Calculated properties

## VS₂ in R3̄m
TM results
DOS within ~0.2 eV of EF: 0.417 states/eV per atom
average electron speed at the Fermi level: 3.154 10⁵ m/s
spin polarisation in the vicinity of the Fermi level: 2.38 %
max. atomic spin moment ms: 0.763 μB

## CuGaCl4 in I-4
DFT-LDA results
remark: doubtful: it relaxed to a cell whose proportions differ from the given one's by over 8%
formation energy: -1.07 eV/atom

## Cr₃Ge in Pm3̄n, -3% biaxial strain in the (001) plane
DFT-LDA results
remark: without LO-TO splitting
top zone-centre optical mode: 384 cm-1

## KRbLaYTe4 in P2/m, +1.6% biaxial strain in the (001) plane
r2SCAN+SOC results
strain energy: 3.393 meV atom⁻¹
direction-averaged in-plane stress σip (positive for tension): 0.864 GPa

## Cu₂CdSnSeTe₃ in Cm, -3% uniaxial strain along [010]
r2SCAN meta-GGA results
remark: without LO-TO splitting
top zone-centre optical mode: 204 cm-1

## Ga2AlAs3 in Cmc21
r2SCAN meta-GGA results
theoretical direct gap Eg,dir: 1.467 eV

## Cd₄SnSiO₈ in P2/m
DFT (PBEsol) results
G_Hill: 49.71 GPa
VRH-averaged elastic modulus E: 135.0 GPa
maximum zone-centre phonon frequency ω_max of the modelled cell: 760.7 cm-1
νH: 0.358
longitudinal sound velocity vl (polycrystalline): 5.545 km/s
transverse acoustic velocity vT in polycrystalline form: 2.607 km/s

## SrPd4In in F-43m
rSCAN results
volume per atom: 18.8 A^3/atom